First-principles data

[r2SCAN+rVV10] Cs₂La₂CeS₆ (C2/m, no. 12), 600 K: lattice thermal conductivity along the a axis = 1.3 W/m·K, κ_lat (b axis) = 1.2 W/m·K, c-axis lattice thermal conductivity = 0.72 W/m·K